Calculated properties

SrCaPt2Ga2 (P-3m1) by DFT (r2SCAN) -> D(E_F) with spin-orbit interaction 0.55 per eV per atom
Pd₂PtRhV₂ (Pmc2₁) by DFT (r2SCAN) -> D(E_F) with spin-orbit interaction 0.82 per eV per atom
BiMgRh₂ (I4/mmm) by DFT (r2SCAN) -> D(E_F) with spin-orbit interaction 0.27 per eV per atom
Hf₂NNiZn (P4/nmm) by DFT (r2SCAN) -> D(E_F) with spin-orbit interaction 0.35 per eV per atom, cohesion energy calculated with SO coupling 5.51 eV atom⁻¹
U2RuGa8 (P4/mmm) by DFT (r2SCAN) -> D(E_F) with spin-orbit interaction 0.38 per eV per atom
BiC₂SnZr₄ (P6̄m2) by DFT (r2SCAN) -> D(E_F) with spin-orbit interaction 0.45 per eV per atom
ordered La₂AsTe₀.₅S₀.₅ (Imma) by r2SCAN+rVV10 -> D(E_F) with spin-orbit interaction 0.38 per eV per atom
ScZrIr6 (P4/mmm) by DFT (r2SCAN) -> D(E_F) with spin-orbit interaction 1.00 per eV per atom, cohesion energy calculated with SO coupling 6.71 eV atom⁻¹
AgBa₄Ir (C2/c) by DFT (r2SCAN) -> D(E_F) with spin-orbit interaction 0.40 per eV per atom
CPtZr₃ (Imma) by DFT (r2SCAN) -> D(E_F) with spin-orbit interaction 0.36 per eV per atom, cohesion energy calculated with SO coupling 6.84 eV atom⁻¹
Cs₄Np₃O₁₀ (I4/mmm) by DFT (r2SCAN) -> D(E_F) with spin-orbit interaction 0.17 per eV per atom
Y3NiPt2Zn3 (P-62m) by DFT (r2SCAN) -> D(E_F) with spin-orbit interaction 0.68 per eV per atom, cohesion energy calculated with SO coupling 4.33 eV atom⁻¹
Ge₂PtSnSr (I4mm) by DFT (r2SCAN) -> D(E_F) with spin-orbit interaction 0.33 per eV per atom
La4SbTe7 (P-4m2) by r2SCAN+rVV10 -> D(E_F) with spin-orbit interaction 0.16 per eV per atom
Ce₂N₆NbRe (P2₁/c) by DFT (r2SCAN) -> D(E_F) with spin-orbit interaction 0.56 per eV per atom
Li₃Pa₃Se₈Zr (R3̄m) by DFT (r2SCAN) -> D(E_F) with spin-orbit interaction 0.80 per eV per atom
Ge₆Hf₄Mn₇ (Im3̄m) by DFT (r2SCAN) -> D(E_F) with spin-orbit interaction 0.49 per eV per atom
CuRhSnTi (F4̄3m) by DFT (r2SCAN) -> D(E_F) with spin-orbit interaction 0.13 per eV per atom
MnTe₄Ti (P2/m) by r2SCAN+rVV10 -> D(E_F) with spin-orbit interaction 0.42 per eV per atom
CrSTe (R3̄m) by r2SCAN+rVV10 -> D(E_F) with spin-orbit interaction 0.36 per eV per atom
Hf₅P₆Sc (C2/m) by DFT (r2SCAN) -> D(E_F) with spin-orbit interaction 0.37 per eV per atom, cohesion energy calculated with SO coupling 5.97 eV atom⁻¹
Cu₄GaSi₃Th₂ (P4̄m2) by DFT (r2SCAN) -> D(E_F) with spin-orbit interaction 0.26 per eV per atom
Co₃Ni₃O₁₆Te₂ (Cm) by r2SCAN+U -> D(E_F) with spin-orbit interaction 0.22 per eV per atom
Sr2TlN (Cmcm) by r2SCAN+rVV10 -> D(E_F) with spin-orbit interaction 0.29 per eV per atom